DFT results

Within BEEF-vdW, Bi2CN2O2 in P-3m1 (+2.4% biaxial strain in the (10-10) plane) is found to have an average volume per atom of 16.6 Å3/atom. Within PET-OMat-S (machine-learned potential), Ir₃Pd in Pmmn, #59 is found to have an average volume per atom of 14.7 Å3/atom. Within DFT (r2SCAN), YSc2Al2N5 in I4/mmm is found to have an average volume per atom of 11.2 Å3/atom. RbAgSiBr₆ in P312, #149 was studied in DFT (LDA), where its average volume per atom equals 31.0 Å3/atom. Ga₂Sn₄BiAs in Aem2, #39 was studied in DFT-PBEsol, where its average volume per atom equals 31.1 Å3/atom. ZrTi₃Te₈ in R-3m, #166 was studied in r2SCAN+rVV10, where its average volume per atom equals 29.2 Å3/atom. Rb₂Ag₂HfSe₄ in C222, #21 was studied in MACE-MPA-0 (machine-learned potential), where its average volume per atom equals 31.6 Å3/atom. MoCo₅Al₂ in R-3m, #166 was studied in MACE-MPA-0 (machine-learned potential), where its average volume per atom equals 12.0 Å3/atom.